Simulation summary

At the r²SCAN level, B at the (10-13)[1-210] symmetric tilt boundary in hexagonal close-packed Ru (1.5 at/nm² of solute) (remark: this method missed its lab check) shows an impurity segregation energy at its preferred segregation site, relative to its preferred site in bulk ruthenium (negative if bound) of -1.98 eV.